First-principles data

At the HSE06//r2SCAN+rVV10 level, the removal of one surface atom as AlF3(g) on restructured a-Al$_2$O$_3$ with F after substituting 2 F for each of 2.7 O atoms per nm² (cell area 1.11 nm²) (remark: not checked against measurements; an upper bound; one patch of a glass that a learned potential made) shows a lowest removal energy found among the sites, with any ligands supplied by the surface of 2.29 eV.
At the r2SCAN+rVV10 on rescaled PBEsol geometries level, the close-packed steps (A and B in turn) on the (0001) surface of Co [P63/mmc] (unreconstructed, one layer high, from the vicinal (01-18) surface with terraces 8.5 Å wide, mean of two alternating steps) (remark: this method missed its lab check) shows a step energy per repeat unit along the edge of 470 meV and a step formation energy β per unit length of 190.5 meV/Å.
According to r2SCAN+rVV10, polar orthorhombic (Pca21) Hf0.5Zr0.5O2 with La on 3.12% of the cation sites and F on 1.56% of the anion sites (stress-free, one quasi-random Zr16Hf15LaO63F cell, single domain, axis 1 the long one and 3 along the polarization as counted from fluorite) (remark: not checked against measurements) has a piezoelectric modulus d$_{33}$ of -2.7 pm/V, a piezoelectric modulus d$_{31}$ of -2.8 pm/V, a piezoelectric modulus d$_{32}$ of -2.2 pm/V, a piezoelectric modulus d$_{15}$ of -2.9 pm/V, a piezoelectric modulus d$_{24}$ of 7.8 pm/V and a substrate-clamped piezoelectric response d33,f along c of -4.31 pm/V.
At the PBE0-D3(BJ)//ωB97X-D3(BJ) level, the gas-phase dissociative ionization e⁻ + Ru(Me-amd)(CO)2 → Ru(Me-amd)(CO)⁺ + CO + 2 e⁻ (Me-amd: N,N'-dimethylacetamidinato) (remark: not checked against measurements) shows a minimum energy thermochemically required for the reaction at 0 K of 8.87 eV.
According to HSE06 on r2SCAN geometries, an In atom (bonded to 6 O; 3.65 Å from the defect) at interstitial H (charge -1; as H on metal; nearest metals Ga at 1.6 Å, Ga at 2.0 Å, Zn at 2.6 Å, Zn at 3.1 Å and In at 3.3 Å) in amorphous oxide with a metal composition of In:Ga:Zn = 2:1:3 (remark: such values missed their lab check, which had only other elements; a learned potential made the glass; usually not the lowest form at this charge) has a ¹¹⁵In nuclear quadrupole coupling constant (C_Q) of -132 MHz.
At the ωB97M-V/SMD//B3LYP-D4 with no outer waters level, [AlF$_2$(H$_2$O)$_4$]⁺ in aqueous solution (octahedral coordination, spin singlet) shows an Al charge in Knizia's intrinsic atomic orbital scheme of 1.57 e, an average F ligand charge (IAO) of -0.70 e, an average H2O ligand charge (IAO) of 0.21 e and a net atomic charge of the most positive H from IAO population analysis of 0.448 e.
According to PBE0-D3(BJ)/SMD//B3LYP-D4, the aqueous cleavage of the Si-N bond of Si(NHSiH3)2F-NHSiH3 (a cluster model of silicon nitride) by HF (3 further explicit waters, etchant at 1 mol/L, associative path) (remark: this method missed its lab check; in ωB97M-V/SMD it lies below a neighboring minimum, so is no barrier from that side) has a ΔG of TS2 vs. separated reactants (H transfer, 25 °C) of 27.1 kJ mol⁻¹.
At the rev-vdW-DF2//r2SCAN+rVV10 level, the reaction SnCl2* + 2 F* → Sn vacancy + SnF2Cl2(g) at a top Sn atom (originally bonded to 5 O and 1 F) on fluorinated (110) surface of rutile SnO$_2$ bearing 9.3 F atoms per nm² (cell area 1.29 nm²) (remark: not checked against measurements; a state may be metastable; sensitive to the slab's thickness) shows an energy change on desorption of the etch product of 2.14 eV.
According to DFT-r2SCAN, an O atom (bonded to 3 In and 1 Zn; to 2 In and 1 Zn without the defect; 3.57 Å from the defect) at interstitial H (charge -1; as a hydroxyl; nearest metals In at 2.6 Å, Zn at 2.7 Å, In at 2.7 Å, In at 2.7 Å and Zn at 2.8 Å) in amorphous In-Zn oxide (In:Zn = 2:1) (remark: such values missed their lab check; a learned potential made the glass; it may ionize in a larger cell; metals trap two of the electrons, and in HSE06 such forms are almost never as stable as charge +1) has a C_Q (e²qQ/h) of ¹⁷O of -2.06 MHz and an electric field gradient asymmetry parameter of 0.76.
According to HISS, V_C near the interface of 4H-SiC with SiO$_2$ on both polar c-plane faces (0.6 Å into the 4H-SiC from interface 2, the C face, (000-1), of 4H-SiC against SiO2, at a site bonded to 4 Si, Fermi level at the VBM of 4H-SiC, against graphite) (remark: one site in one model; not checked against measurements) has an E$_{form}$(q = 0) of 4.87 eV, an E$_{form}$(q = -1) of 8.20 eV and an E$_{form}$(q = -2) of 11.80 eV.
At the harmonic transition-state theory on optB88-vdW//rev-vdW-DF2 level, dissociation of adsorbed SiBrI$_3$ into SiI$_3$* and Br* on Si-terminated t-WSi$_2$(112) (tetragonal) (remark: the same calculation in rev-vdW-DF2 missed its lab check on barriers; an adsorbate has partly split; the barrier may be far too high, as the path may not begin at the reactant's lowest pose; the saddle is mainly another motion than the bond's breaking; further bonds break past the saddle) shows a 200 °C forward rate constant, log10(k/s⁻¹) of 2.7, a 300 °C forward rate constant, log10(k/s⁻¹) of 4.3 and a 400 °C forward rate constant, log10(k/s⁻¹) of 5.5.
According to DFT-r2SCAN, an O atom (bonded to 3 In and 1 Zn; 3.81 Å from the defect) at an O vacancy (charge 0; the missing O was bonded to 3 In and 1 Ga; nearest metals Ga at 1.6 Å, In at 1.9 Å, In at 2.4 Å, In at 2.4 Å and Ga at 3.5 Å) in amorphous In-Ga-Zn oxide (In:Ga:Zn = 2:1:2) (remark: such values missed their lab check; a learned potential made the glass) has a C_Q (e²qQ/h) of ¹⁷O of -1.68 MHz and an electric field gradient asymmetry parameter of 0.77.
At the HSE06//r2SCAN+rVV10 level, the aminated m-HfO$_2$(001) surface with 3.8 bridging NH$_2$ and 3.8 bridging OH groups per nm², following uptake of 3.8 HF molecules per nm² (cell area 1.05 nm²) (remark: a rebuilt layer, which a real surface needn't reach; the starting surface has a lower form) shows an E$_v$ of the slab relative to E$_{vac}$ of -5.50 eV and a CBM of the slab vs. vacuum of -0.54 eV.
According to LAK on r2SCAN geometries, an H atom (neighbours Ga at 1.71 Å (which has 4 O), In at 2.03 Å (5 O), In at 2.40 Å (5 O); nearest O at 2.49 and 2.50 Å) at interstitial H (charge -1; as H on metal; nearest metals Ga at 1.7 Å, In at 2.0 Å, In at 2.4 Å, In at 3.2 Å and Ga at 3.4 Å) in amorphous InGaZnO4 of low density (4.75 g/cm³) (remark: such values missed their lab check, which had only other elements; a learned potential made the glass; usually not the lowest form at this charge) has a ²H quadrupolar coupling constant (C_Q) of 0.046 MHz and an electric field gradient asymmetry parameter of 0.66.
According to harmonic transition-state theory on r2SCAN+rVV10//rev-vdW-DF2, the reaction Ir(cyclo[CCH2CH2CHCHCH2CH2CH])* → Ir* + cyclo[CCH2CH2CHCHCH2CH2CH]* on Si-terminated IrSi(011) (axes b < a < c) (remark: the same calculation in rev-vdW-DF2 missed its lab check on barriers; only an estimate, as no saddle converged) has a 200 °C forward rate constant, log10(k/s⁻¹) of -10.2, a 300 °C forward rate constant, log10(k/s⁻¹) of -5.9, a 400 °C forward rate constant, log10(k/s⁻¹) of -2.8 and a lg(k$_{rev}$/s⁻¹) at 300 °C, site-normalised, unit coverages of 8.9.
At the ωB97M-V//ωB97X-D3(BJ) level, the reaction CF$_3$CH$_2$OCF$_2$CHF$_2$(g) + e⁻ → CHF$_2$CF$_2$OCHCF$_3$⁺(g) + H⁻(g) + e⁻ (parent molecule: 1,1,2,2-tetrafluoroethyl 2,2,2-trifluoroethyl ether) (remark: not checked against measurements) shows a minimum energy thermochemically required for the reaction at 0 K of 11.78 eV.
According to rev-vdW-DF2, antiparallel bilayer HfSe$_2$ sliding from AbC AcB to AbC BaC stacking (at 8 GPa vertical pressure, sites listed from the bottom up, capitals for anions) (remark: the same calculation in r2SCAN+rVV10 missed its lab check; sensitive to the choice of valence shells) has a width of a shear domain wall in the Frenkel–Kontorova model of 2.07 nm.
According to scalar-relativistic r2SCAN, a pair of neutral Cu and Y atoms in vacuum (lowest electronic state identified) has a highest occupied molecular orbital (HOMO) energy at r = 0.6 Å of -3.25 eV, a highest occupied molecular orbital (HOMO) energy at r = 0.7 Å of -3.55 eV, a highest occupied molecular orbital (HOMO) energy at r = 0.8 Å of -3.51 eV, a highest occupied molecular orbital (HOMO) energy at r = 0.9 Å of -3.57 eV, a highest occupied molecular orbital (HOMO) energy at r = 1 Å of -3.64 eV and a highest occupied molecular orbital (HOMO) energy at r = 1.1 Å of -3.69 eV.
According to CCSD(T)//ωB97X-D3(BJ), the gas-phase dissociative ionization e⁻ + RuHF → RuF + H⁺ + 2 e⁻ (remark: not checked against measurements; a ground state's spin is unsure) has a minimum energy thermochemically required for the reaction at 0 K of 16.46 eV.
According to rev-vdW-DF2, Ga on W's site in free-standing monolayer 2H-WSe2 (remark: such values missed their lab check) has a (−1/−2) CTL above the VBM of 1.70 eV, a (−1/−2) CTL below the CBM of -0.10 eV and a position of the -1/-2 defect transition level relative to E$_{vac}$ of -3.62 eV.
At the LAK + Boltzmann transport with a constant mean free path level, Cu2ZrIn [Fm-3m] (r2SCAN structure) (remark: the same calculation in r2SCAN missed its lab check) shows an apparent carrier density 1/(e·abs(⟨R$_H$⟩)) at 295 K of 2.85 ×10²² cm⁻³ and a carrier Hall mobility normalised to a mean free path of 1 nm at 295 K of 1.66 cm2/V·s.
According to r2SCAN+rVV10, an unsupported (111) nanosheet comprising 5 cationic layers of m-Hf$_{0.5}$Zr$_{0.5}$O$_2$ (P21/c) (Hf/Zr alternating plane by plane, coverage of 4 added O (as peroxide) per 49 Å² on each face) (remark: not checked against measurements) has a mean bond length of peroxide O bound to 2 cations (at the face with the higher vacuum level) of 2.19 Å, a mean Bader charge of peroxide O bound to 2 cations (at the face with the higher vacuum level) of -0.66 e, a mean bond length of peroxide O bound to 3 cations (at the face with the higher vacuum level) of 2.20 Å and a mean Bader charge of peroxide O bound to 3 cations (at the face with the higher vacuum level) of -0.79 e.
At the ωB97M-V//ωB97X-D3(BJ) level, gaseous 1,3-C4F6 (name: hexafluoro-1,3-butadiene) shows a C 2p contribution to the orbital occupied by the extra electron at the optimized anion geometry of 71 %, a F 2p contribution to the orbital occupied by the extra electron at the optimized anion geometry of 16 %, a C 2s contribution to the orbital occupied by the extra electron at the optimized anion geometry of 8 % and a root-mean-square radius of the excess electron's orbital at the optimized anion geometry of 2.2 Å.
At the HSE06//r2SCAN+rVV10 level, restructured pre-fluorinated w-ZnO(10-10) carrying F, after O-to-F exchange of 2.2 O nm⁻² at 2 F per O removed (cell area 1.34 nm²) (remark: a rebuilt layer, which a real surface needn't reach) shows an E$_{VBM}$ − E$_{vac}$ for the upper half of the slab of -8.69 eV and a CBM of the slab's upper half vs. vacuum of -5.45 eV.
According to r2SCAN+rVV10, O_N substitutional defect at the 180° DW on (10-10) in wz-AlN (defect of charge +1 at the zigzag IDB*, one per 94 Å² of wall, crystal biaxially strained by +4% in the basal plane) has a distance from O to its nearest bonded neighbor at the lowest-energy domain-wall site of 1.98 Å, an AIM charge of O (Bader partitioning) at its optimal site at the domain wall of -1.79 e, a distance from O to its nearest bonded neighbour in the preferred domain of 1.95 Å and a Bader charge on O in the energetically favoured domain of -1.79 e.
According to harmonic transition-state theory on rev-vdW-DF2, the surface reaction SiH$_3$N(CH$_3$)$_2$(a) → N(CH$_3$)$_2$(a) + SiH$_3$(a) over Si-terminated PtSi(011) (axes b < a < c) (remark: this method missed its lab check on barriers) has a 200 °C forward rate constant, log10(k/s⁻¹) of 8.1, a 300 °C forward rate constant, log10(k/s⁻¹) of 8.9, a 400 °C forward rate constant, log10(k/s⁻¹) of 9.5, a lg(k$_{rev}$/s⁻¹) at 300 °C, site-normalised, unit coverages of 0.7 and a base-10 logarithm of the reactive sticking coefficient at 300 °C of 0.0.
According to optB88-vdW//r2SCAN+rVV10, the reaction AlCl3 → AlCl2* + Cl* at a full inhibitor layer of (dimethylamino)trimethylsilane (bound by SiMe3(NMe2) → SiC5H14N* + ½ H2; 2.0 per nm²), less one molecule per cell, on bare W(110) (1.48 nm² cell) (remark: not checked against measurements) has a TS energy relative to separated reactants of -2.79 eV, an E$_a$ from the adsorbed state of 0.11 eV and a ΔE$_{rxn}$ (separated reactants → adsorbed products) of -2.83 eV.
According to r2SCAN on r2SCAN+rVV10 geometries, the reaction Si-O + H2O → Si-OH + H-O of one molecule with one Si-O bond in MgSiO$_3$ in non-crystalline form (one reaction site chosen for a low transition state: 1.55 Å bond, attacked Si 4-fold coordinated by O, leaving O linked to 1 Si and 1 Mg at 151° from the bond) (remark: the same calculation in r2SCAN+rVV10 missed its lab check on reaction energies; a learned potential made the glass; other bonds change too; the search is unsure in glasses with a metal; the attacked bond doesn't fully break) has a reaction energy ΔE referenced to the isolated molecule and the bare glass, negative if favorable of -0.15 eV.
At the ωB97M-V with measured sublimation enthalpies and rev-vdW-DF2's formation energy of the solid level, the reaction TiBr$_4$(g) + 8 SiH$_3$Cl(g) → TiSi$_2$(s) + 2 SiBr$_2$(g) + 4 SiCl$_2$(g) + 12 H$_2$(g) (remark: this method missed its lab check) shows a 298 K reaction enthalpy of 6.96 eV.
According to binary-encounter-Bethe (BEB) theory on Hartree-Fock orbitals with an ωB97M-V threshold, gaseous TiOI2 (name: diiodooxotitanium) (remark: not checked against measurements; Hartree-Fock's electronic state may differ from DFT's) has a peak electron-impact TICS of 14.1 Å² and an electron energy at the peak of the ionisation cross section of 62 eV.
At the DFT (LDA) level, rutile TiO$_2$ ((100)-oriented film under 0% biaxial strain, space group P42/mnm) (remark: not checked against measurements) shows an energy of the strained cell relative to the stress-free cell of 0.0 meV per formula unit and an average in-plane stress σ$_{avg}$ (> 0 for tension) of 0.0 GPa.
According to ωB97X-D3(BJ), gaseous LaBr2(NH2)⁺ (doublet, cation of: amidodibromolanthanum) has a ZPVE of 0.687 eV, a lowest harmonic frequency of 45 cm-1 and a highest vibrational frequency in the harmonic approximation of 3551 cm-1.